DFT results

rhombohedral LaCuO3, biaxially strained by -1.5% in the (10-10) plane, cell otherwise fixed | DFT-PBEsol | density of states within about 0.2 eV of the Fermi level: 0.261 states/eV per atom | energy relative to the unstrained cell: 6.398 meV/atom | mean in-plane stress, positive in tension: -6.388 GPa